Calculated properties

B3LYP-D4/C-PCM gives the TS2 structure on the Zn–S cleavage pathway of Zn(OH)(H$_2$O)$_2$-SH (a molecular model of ZnS) reacting with H$_3$PO$_4$ in water (3 further explicit waters, etchant at 1 mol/L, a path on which the metal first binds the new group; at this point: Zn-S breaks) a Zn-S distance (bond to the leaving group) of 3.220 Å and a magnitude of the imaginary frequency of 106 cm-1.